Computed values

Sn2As2Te5 [P-3m1], (0001) surface | r2SCAN+rVV10 | electron affinity at the semilocal level 4.46 eV | semi-local DFT ionization potential (IP) 4.58 eV